Computed values

[rev-vdW-DF2] pristine Si(001)(2×1), band of the symmetric Ge-H stretch of GeH2 bonded to Ge and Si (one mode per cell) at the reacting site after the step Ge2H6(g) → Ge2H5* + H* (at neighbouring atoms of two dimers in one row (bare Si and bare Si)), supercell cross-section 2.4 nm² (remark: the product may have lower forms): harmonic wavenumber = 2036 cm-1
[DFT-PBEsol] OH-terminated amorphous SiO2 (4.1 OH nm⁻²), band of the Si-O stretch of OH bonded to Si (mixed with the motion of the slab's own bonds; the lower in wavenumber of 2 such; one mode per cell) at the reacting site before the step O-H* + SiMe3Cl → O-SiMe2Cl* + CH4, supercell cross-section 1.5 nm² (remark: such values missed their lab check in r2SCAN+rVV10; one small patch, and a learned potential made the glass; less sure, as it couples to atoms that were held): harmonic wavenumber = 899 cm-1